{"compound": "GdTa4C5", "space_group": "R-3m", "method": "r²SCAN", "magnetic moment [μB/atom]": 0.7}
{"compound": "CdSb4Te7", "space_group": "P-3m1", "method": "optB86b-vdW", "magnetic moment [μB/atom]": 0.0}
{"compound": "Ru2FeSn", "space_group": "Fm-3m", "lab value": "saturation moment per atom 0.825 μB (Heusler, 77 K, in a field of 7 kOe)", "method": "r²SCAN", "magnetic moment [μB/atom]": 1.1}
{"compound": "HF", "space_group": "Cmc2_1", "method": "GGA-PBE", "magnetic moment [μB/atom]": 0.0}
{"compound": "MnF3", "space_group": "C2/c", "method": "r²SCAN+U+rVV10", "magnetic moment [μB/atom]": 1.0}
{"compound": "TbAuGe2", "space_group": "Immm", "method": "r²SCAN", "remark": "4f moments left out", "magnetic moment [μB/atom]": 0.0}
{"compound": "Na5Cr2Nb3O10", "space_group": "P3m1", "method": "r²SCAN", "magnetic moment [μB/atom]": 0.0}
{"compound": "hollandite KTi4O8", "method": "r²SCAN", "remark": "the magnetic order is undecided", "magnetic moment [μB/atom]": 0.1}
{"compound": "LiSbO3", "space_group": "R3c", "method": "HSE", "magnetic moment [μB/atom]": 0.0}
{"compound": "ZrMnRh2", "space_group": "Fm-3m", "method": "r²SCAN", "magnetic moment [μB/atom]": 1.2}
{"compound": "Sr2CuInO3S", "space_group": "P4/nmm", "method": "HSE", "magnetic moment [μB/atom]": 0.0}
{"compound": "MnHf2Te2", "space_group": "I4/mmm", "method": "r²SCAN+rVV10", "magnetic moment [μB/atom]": 0.0}
{"compound": "LaAlF6", "space_group": "R-3m", "method": "GGA-PBEsol", "magnetic moment [μB/atom]": 0.0}
{"compound": "SrCuScTe3", "space_group": "Cmcm", "method": "r²SCAN+rVV10", "magnetic moment [μB/atom]": 0.0}
{"compound": "K2SeO3", "space_group": "P-3m1", "method": "GGA-PBE", "magnetic moment [μB/atom]": 0.0}
{"compound": "Ag3SI", "space_group": "Pmc2_1", "method": "rev-vdW-DF2", "magnetic moment [μB/atom]": 0.0}
{"compound": "Rb2CuRhCl6", "space_group": "Fm-3m", "method": "r²SCAN+rVV10", "magnetic moment [μB/atom]": 0.0}
{"compound": "Ca2MnFe2O8", "space_group": "C2", "method": "r²SCAN", "magnetic moment [μB/atom]": 0.0}
{"compound": "CaBi2Se2S2", "space_group": "R-3m", "method": "r²SCAN", "magnetic moment [μB/atom]": 0.0}
{"compound": "NaSrTiRuO6", "space_group": "I-4", "method": "r²SCAN+rVV10", "magnetic moment [μB/atom]": 0.0}
{"compound": "stannite-type Cu2ZnSiS4", "method": "HSEsol", "magnetic moment [μB/atom]": 0.0}
{"compound": "CrCoNiGa", "space_group": "F-43m", "method": "GGA-PBE", "magnetic moment [μB/atom]": 1.0}
{"compound": "MnWO4", "space_group": "I4_1md", "method": "GGA-PBEsol", "magnetic moment [μB/atom]": 0.0}
{"compound": "ordered MnSb0.5As0.5", "space_group": "P-6m2", "method": "r²SCAN", "magnetic moment [μB/atom]": 1.9}